Compound	Space group	System	Method	Remark	Result
hafnia (HfO2)	Pca21, no. 29	F dopant on an O site adjacent to a F dopant on an O site (F(O)–F(O)), charge -1, spin 1/2, on the O site with 3 Hf at a mean 2.10 Å and the O site with 4 Hf at a mean 2.18 Å, about C1 symmetry, nucleus: Hf with 5 O at 2.10 to 2.21 Å and 2 F at 2.12 to 2.20 Å, 3.44 Å from the atom with the most spin	HSE06 hybrid DFT	this charge is never the stable one; the electron may be partly the host's own	∫(ρ↑ − ρ↓) dV over the atom's Voronoi cell 0.177 electrons; net s-electron spin within the atom's projector augmented-wave sphere 0.002 electrons; p contribution to the site's PAW-sphere spin magnetisation 0.003 electrons; integrated d spin density inside the atomic PAW sphere 0.140 electrons
silicon (Si)	-	In substitutional adjacent to interstitial Cr (In(Si)–Cr(i)), charge +1, spin 2, about Cs symmetry, nucleus: Si with 4 Si at 2.32 to 2.36 Å, 4.84 Å from the atom with the most spin, mean of 2 alike	PBEsol on HSE06 geometries	-	∫(ρ↑ − ρ↓) dV over the atom's Voronoi cell 0.021 electrons
4H-SiC	P63mc	Cl on C's site next to P on Si's site, 4H polytype, charge +1, spin 1/2, on the hexagonal site of C and the hexagonal site of Si, about Cs symmetry, nucleus: C with 4 Si at 1.86 to 1.89 Å, 4.39 Å from the atom with the most spin, mean of 2 alike	r2SCAN on HSE06 geometries	-	∫(ρ↑ − ρ↓) dV over the atom's Voronoi cell 0.013 electrons
baddeleyite (zirconium dioxide)	-	Cl dopant on an O site adjacent to a Ga dopant on a Zr site (Cl(O)–Ga(Zr)), charge -1, spin 1/2, on the O site with 3 Zr at a mean 2.09 Å, about C1 symmetry, nucleus: O with 4 Zr at 2.12 to 2.30 Å, 2.12 Å from the atom with the most spin	r2SCAN on HSE06 geometries	this charge is never the stable one	∫(ρ↑ − ρ↓) dV over the atom's Voronoi cell 0.068 electrons